DFT results

Calculations on tetragonal TaPd6In in P4/mmm, tetragonal with r2SCAN yield a number of electrons in occupied 5d states per Ta atom of 3.6, an occupied Ta 5d band centre relative to E_F of -3.80 eV, a number of electrons in occupied 4d states per Pd atom of 9.3, an occupied Pd 4d band centre relative to E_F of -3.46 eV, a number of electrons in occupied 5s states per In atom of 1.2 and an occupied In 5s band centre relative to E_F of -6.07 eV.
Calculations on RhPd3In4 in P4/mmm with r2SCAN yield a number of electrons in occupied 4d states per Rh atom of 8.5, an occupied Rh 4d band centre relative to E_F of -2.49 eV, a number of electrons in occupied 4d states per Pd atom of 9.4, an occupied Pd 4d band centre relative to E_F of -3.38 eV, a number of electrons in occupied 5s states per In atom of 1.0 and an occupied In 5s band centre relative to E_F of -6.92 eV.
Calculations on orthorhombic SmLuS3 in Cmcm, orthorhombic with r2SCAN yield a number of electrons in occupied 5d states per Sm atom of 1.8, a number of electrons in occupied 5d states per Lu atom of 1.9, a number of electrons in occupied 4f states per Lu atom of 14, a centre of gravity of the occupied Lu 4f states with respect to the top of the valence band of -4.15 eV, a number of electrons in occupied 3p states per S atom of 4.7 and a centre of gravity of the occupied S 3p states with respect to the top of the valence band of -2.40 eV.
With r2SCAN, we obtain for orthorhombic La2NiRh2Si3 in Amm2, orthorhombic a number of electrons in occupied 4d states per Rh atom of 8.3, an occupied Rh 4d band centre relative to E_F of -3.24 eV, a number of electrons in occupied 3p states per Si atom of 2.9 and an occupied Si 3p band centre relative to E_F of -3.21 eV.
Calculations on C9H13EuN4O9 in P-1 with r²SCAN+rVV10 yield a number of electrons in occupied 2p states per O atom of 4.8, an occupied O 2p band centre relative to E_F of -3.87 eV, a number of electrons in occupied 2p states per N atom of 3.3, an occupied N 2p band centre relative to E_F of -4.05 eV, a number of electrons in occupied 1s states per H atom of 0.4 and an occupied H 1s band centre relative to E_F of -6.77 eV.
Calculations on orthorhombic Pd3AuIn in Cmcm, orthorhombic with r2SCAN yield a number of electrons in occupied 4d states per Pd atom of 9.4, an occupied Pd 4d band centre relative to E_F of -2.50 eV, a number of electrons in occupied 5d states per Au atom of 9.7, an occupied Au 5d band centre relative to E_F of -4.43 eV, a number of electrons in occupied 5s states per In atom of 1.2 and an occupied In 5s band centre relative to E_F of -6.09 eV.
With r2SCAN, we obtain for tetragonal La2Pt4GaSn3 in P-4m2, tetragonal a number of electrons in occupied 5p states per Sn atom of 2.7 and an occupied Sn 5p band centre relative to E_F of -3.41 eV.
Calculations on orthorhombic MgCu6In in Amm2, orthorhombic with r2SCAN yield a number of electrons in occupied 3d states per Cu atom of 9.8, an occupied Cu 3d band centre relative to E_F of -3.25 eV, a number of electrons in occupied 5s states per In atom of 1.3, an occupied In 5s band centre relative to E_F of -6.76 eV, a number of electrons in occupied 5p states per In atom of 3.1 and an occupied In 5p band centre relative to E_F of -3.81 eV.